DFT results

reaction Ru(dmpd)2(g) + 39 O3(g) → Ru(s) + 14 CO2(g) + 39 O2(g) + 11 H2O(g), dmpd: 2,4-dimethylpentadienyl by ωB97M(2) with measured sublimation enthalpies (remark: the same calculation in ωB97M-V missed its lab check) -> heat of reaction at 298 K (ΔH) -156.45 eV
reaction MoOCl4(g) + 3 SiH4(g) → Mo(s) + 2 SiCl2(g) + SiH3OH(g) + 4 H2(g) by CCSD(T) with measured sublimation enthalpies -> heat of reaction at 298 K (ΔH) -1.66 eV